First-principles data

DFT (r2SCAN) gives the (10-11) facet of ilmenite zinc metastannate (film 17.5 angstroms in thickness) a surface energy σ of 1.9 J m⁻².
HISS gives the (11-20) surface of In3PSb2 [P-3m1] (4.0 Å film) (remark: doubtful: it includes the strain energy of another functional's geometry) a surface energy σ of 0.2 J m⁻².
optPBE-vdW gives the (001) surface of IrPt [I41/amd] (7.8 Å film) (remark: doubtful: it includes the strain energy of another functional's geometry) a surface energy σ of 2.4 J m⁻².
MS1 predicts that the (001) facet of TlHgCl3 [Pnma, orthorhombic] (film 13.9 angstroms in thickness) (remark: doubtful: it includes the strain energy of another functional's geometry) has a surface energy σ of 0.1 J m⁻².
DFT-PBEsol gives the (110) facet of Y5RuCu4 [P4/mmm, tetragonal] (film 9.6 angstroms in thickness) a surface energy σ of 1.3 J m⁻².
DFT-PBEsol predicts that the (101) facet of Sr2Cu [I4/mcm, tetragonal] (film 10.3 angstroms in thickness) (remark: doubtful: the cells may differ in a second way, such as a distortion that only some of them made, so their differences needn't come from the stated change) has a surface energy σ of 0.4 J m⁻².
hybrid DFT (HSE06) gives the (001) surface of PdAu2Cu2Zn2 [C2/m] (18.8 Å film) (remark: doubtful: it includes the strain energy of another functional's geometry) a surface energy σ of 1.2 J m⁻².
DFT-PBEsol gives the (11-20) facet of SrMgPt2Si2 [P-3m1, trigonal] (film 8.5 angstroms in thickness) a surface energy σ of 1.2 J m⁻².
PET-OMat-S (machine-learned potential) predicts that the (10-10) surface of Pb2CdSe3 [P-3m1] (14.6 Å film) has a surface energy σ of 0.3 J m⁻².
SevenNet-0 (machine-learned potential) predicts that the (010) facet of Pb4SnS3Se2 [Cm, monoclinic] (film 6.3 angstroms in thickness) has a surface energy σ of 0.3 J m⁻².
PET-OMat-S (machine-learned potential) gives the (100) facet of BaRh2Zn2 [I4/mmm, tetragonal] (film 9.0 angstroms in thickness) a surface energy σ of 0.9 J m⁻².
r²SCAN+D3(BJ)-ATM predicts that the (010) facet of SrLaCuTe3 [P21/m, monoclinic] (film 6.6 angstroms in thickness) has a surface energy σ of 0.7 J m⁻².
DFT (r2SCAN) gives the (100) facet of CaMnFeSi2 [I-4m2, tetragonal] (film 7.7 angstroms in thickness) a surface energy σ of 1.6 J m⁻².
DFT (r2SCAN) predicts that the (001) surface of Hf2NiC [Cmcm] (8.4 Å film) has a surface energy σ of 2.7 J m⁻².
WC predicts that the (010) facet of Ba3Cu2O5 [Immm, orthorhombic] (film 6.1 angstroms in thickness) (remark: doubtful: it includes the strain energy of another functional's geometry) has a surface energy σ of 0.9 J m⁻².
hybrid DFT (HSE06) gives the (001) facet of Ba2MgO3 [C2/c, monoclinic] (film 6.2 angstroms in thickness) a surface energy σ of 0.7 J m⁻².
DFT-PBEsol predicts that the (101) facet of HfGeO4 (hafnium germanate) [I41/a, tetragonal] (film 8.8 angstroms in thickness) has a surface energy σ of 1.7 J m⁻².
vdW-DF3-opt1 predicts that the (010) facet of RuCrP2 [Pmc21, orthorhombic] (film 12.2 angstroms in thickness) (remark: doubtful: it includes the strain energy of another functional's geometry) has a surface energy σ of 2.6 J m⁻².
DFT (r2SCAN) gives the (0001) facet of C40 niobium disilicide [P6222, hexagonal] (film 11.0 angstroms in thickness) a surface energy σ of 2.4 J m⁻².
DFT-PBEsol gives the (010) facet of Ir2NiCu2Al5 [Amm2, orthorhombic] (film 8.3 angstroms in thickness) a surface energy σ of 1.6 J m⁻².
DFT-PBEsol predicts that the (010) surface of Sr2Ir2CuSi3 [Amm2] (8.4 Å film) has a surface energy σ of 1.4 J m⁻².
DFT (r2SCAN) predicts that the (001) surface of CaNiSi2 [Cmcm] (3.9 Å film) has a surface energy σ of 1.3 J m⁻².
hybrid DFT (HSE06) gives the (100) facet of Ni2GaGe2 [Pmmn, orthorhombic] (film 8.0 angstroms in thickness) (remark: doubtful: it includes the strain energy of another functional's geometry) a surface energy σ of 0.9 J m⁻².
HISS predicts that the (001) facet of Sr3Pd2Ge4 [C2/m, monoclinic] (film 17.5 angstroms in thickness) (remark: doubtful: it includes the strain energy of another functional's geometry) has a surface energy σ of 0.8 J m⁻².
N12 predicts that the (110) facet of CsPdBr3 [C2/c, monoclinic] (film 6.3 angstroms in thickness) (remark: doubtful: it includes the strain energy of another functional's geometry) has a surface energy σ of 0.1 J m⁻².
r²SCAN+D3(BJ)+SOC gives the (11-20) facet of CdZn4S2Te3 [R3m, rhombohedral] (film 8.3 angstroms in thickness) (remark: doubtful: it includes the strain energy of another functional's geometry) a surface energy σ of 0.4 J m⁻².
rev-vdW-DF2 predicts that the (100) facet of LaCuIrGe2 [I-4m2, tetragonal] (film 8.3 angstroms in thickness) (remark: doubtful: it includes the strain energy of another functional's geometry) has a surface energy σ of 1.3 J m⁻².
optB88-vdW gives the (11-20) facet of BaPdP [P-6m2, hexagonal] (film 8.3 angstroms in thickness) (remark: doubtful: it includes the strain energy of another functional's geometry) a surface energy σ of 0.9 J m⁻².
r²SCAN+rVV10 gives the (100) facet of Co2Ge (dicobalt germanide) [Pnma, orthorhombic] (film 9.9 angstroms in thickness) (remark: doubtful: it includes the strain energy of another functional's geometry) a surface energy σ of 1.8 J m⁻².
r²SCAN+rVV10 predicts that the (101) facet of Th2Ge [I4/mcm, tetragonal] (film 11.6 angstroms in thickness) has a surface energy σ of 1.6 J m⁻².
DFT (r2SCAN) predicts that the (010) facet of TaPt [Cmcm, orthorhombic] (film 10.4 angstroms in thickness) has a surface energy σ of 2.3 J m⁻².
DFT (r2SCAN) gives the (001) facet of Bi2O2S (bismuth oxysulfide) [Pnnm, orthorhombic] (film 5.7 angstroms in thickness) a surface energy σ of 0.9 J m⁻².